We ran transition-state theory on optB88-vdW//r2SCAN+rVV10 (no better than guessing on published processes) on the initial uptake of tricarbonyl(trimethylenemethane)ruthenium after the inhibitor 3-hexyne (100 Pa; a layer with a one-molecule gap in each cell wherever it stays) on adsorbate-free Ru(0001) against model SiOCH (methylated a-SiO<sub>2</sub>, 2.8 Si-bound CH<sub>3</sub> and 1.4 OH per square nanometre) (precursor at 10 Pa) (remark: r2SCAN+rVV10 missed its lab check on sticking probabilities; first steps on ideal surfaces, not a film's selectivity; one patch of a glass that a learned potential made; the limits are for a further step that takes 1 s or no time; the slab may have a lower form; this approach missed its lab check on selectivity; uptake on Ru(0001) is rough; uptake on SiOCH may be too low) and found that its lower limit of log10 of the uptake rate on Ru(0001) over that on SiOCH (250 °C) is -5.7, its lower limit of log10 of the uptake rate on Ru(0001) over that on SiOCH (350 °C) is -4.9, its upper limit of log10 of the uptake rate on Ru(0001) over that on SiOCH (250 °C) is -4.1 and its upper limit of log10 of the uptake rate on Ru(0001) over that on SiOCH (350 °C) is -1.4.